When a (111) slab of orthorhombic CaAu (Cmcm) is calculated with r²SCAN, the work function is 3.06 eV.